Computed values

At the r²SCAN level, Pd3Au3Al in Cmmm shows a mean Pd Bader volume of 17.1 Å^3, a mean Au Bader volume of 20.0 Å^3 and a mean Al Bader volume of 5.9 Å^3.

At the r2SCAN+rVV10 level, ordered W₀.₅Mo₀.₅Te₀.₅Se₁.₅ in P-6m2, no. 187 shows a mean W Bader volume of 14.6 Å^3, a mean Mo Bader volume of 14.7 Å^3, a mean Te Bader volume of 28.0 Å^3 and a mean Se Bader volume of 24.6 Å^3.